Simulation summary

Task: estimate the rSCAN result for VIr2Ga in Fm-3m.
Answer: volume 14.0 Å³ per atom

Q: What does r2SCAN+D3(BJ)-ATM give for cubic francium sodium gallium fluoride Fr₂NaGaF₆ in No. 225?
A: The ΔHf is -3.04 eV atom⁻¹.

Task: estimate the PET-OMAD-S (machine-learned potential) result for monoclinic SnSi₂Ge₂ in No. 8.
Answer: volume 23.6 Å³ per atom

Task: estimate the PBEsol result for C54 RuAl₂ (under an applied pressure of 4 GPa).
Answer: volume 13.4 Å³ per atom

Q: What does SOGGA give for orthorhombic cesium tantalum niobium oxide Cs₂TaNbO₆ in No. 38 (remark: doubtful: it includes the strain energy of another functional's geometry)?
A: The ΔHf is -2.44 eV atom⁻¹.

Task: estimate the r2SCAN result for tetragonal Co-Ni-Pt-Cu compound Co₂NiPt₂Cu in No. 139.
Answer: volume 12.6 Å³ per atom

Q: What does r2SCAN give for triclinic AgTlSnClF₅ in No. 1?
A: The effective mass of electrons is 0.78 m_e.

Q: What does r2SCAN give for TaTi2W3 in P4/mmm?
A: The density of electronic states g(E) within roughly 0.2 eV on either side of the Fermi level is 1.339 states/eV per atom.

Q: What does r2SCAN give for NiAlO3 in R-3 (remark: without LO-TO splitting)?
A: The highest phonon wavenumber at q = 0 (without LO–TO splitting) is 680 cm^-1.

Task: estimate the LDA result for monoclinic ScPS₂Se₂ in No. 5.
Answer: bulk modulus B 33 GPa

Q: What does PET-OMat-S (machine-learned potential) give for tetragonal W-Mn-Ir-Rh compound WMnIrRh in No. 119 (remark: not the ground state)?
A: The ΔHf is -0.24 eV atom⁻¹.

Q: What does r2SCAN give for monoclinic sodium thallium iron selenide NaTlFe₂Se₄ in No. 5 (using the NaTlFe₂S₄ cell parameters) (remark: doubtful: it relaxed to a cell whose proportions differ from the given one's by over 8%)?
A: The max. atomic spin moment ms is 3.244 Bohr magnetons.

Q: What does HSE06 give for Hf2S3Te in P3m1?
A: The calculated bandgap energy is 0.00 eV.

Task: estimate the PBEsol result for rhombohedral AgBC₄PN₃ in No. 160.
Answer: hole effective mass mh* harmonically averaged over directions 2.165 m_e, Voigt–Reuss–Hill shear modulus 4.35 GPa, polycrystalline Young's modulus (Hill) 12.61 GPa, largest normal-mode wavenumber at the simulation cell's Brillouin-zone center 2267 cm^-1, Poisson's ratio (Voigt–Reuss–Hill average) 0.450 and aggregate compressional wave velocity VP 4.882 km s⁻¹

Task: estimate the SOGGA result for cubic Ba-Cu-In compound BaCuIn₃ in No. 221.
Answer: Poisson's ratio (Voigt–Reuss–Hill average) 0.393, aggregate compressional wave velocity VP 2.975 km s⁻¹, transverse elastic wave velocity in the polycrystal 1.248 km s⁻¹ and Debye temperature (elastic) 140.8 K

Task: estimate the PET-OMat-S (machine-learned potential) result for tetragonal scandium aluminum nitride Sc₄AlN₅ in No. 87.
Answer: bulk modulus B 201 GPa

Q: What does r2SCAN+D3(BJ)+SOC give for Mo2C in Pnnm?
A: The volume is 12.3 Å³ per atom.

Q: What does r2SCAN give for LiZrRuBi in F-43m?
A: The effective mass of electrons is 0.34 m_e.

Q: What does rVV10 give for rhombohedral BiSbAs₂ in No. 160 (+1% [11̄00] uniaxial strain)?
A: The calculated bandgap energy is 0.00 eV.

Task: estimate the HSEsol result for 2H-tantalum disulfide (ε_biax = -1.5% in the (0001) plane).
Answer: calculated bandgap energy 0.00 eV

Task: estimate the MACE-MPA-0+D3(BJ) (machine-learned potential) result for triclinic Ag₂In₂SeSTe₂ in No. 1.
Answer: bulk modulus B 45 GPa

Q: What does HLE17 give for tetragonal calcium gallium oxide Ca₃Ga₂O₆ in No. 139 (under an applied pressure of 6 GPa)?
A: The calculated bandgap energy is 2.77 eV.

Q: What does HISS give for hexagonal cesium terbium sulfide CsTbS₂ in No. 194?
A: The volume is 29.2 Å³ per atom.

Task: estimate the r2SCAN result for tetragonal Ca-La-Zn compound CaLa₂Zn in No. 123 (ε_biax = -1.6% in the (100) plane) (remark: doubtful).
Answer: Fermi-surface average of vF 2.550 10⁵ m/s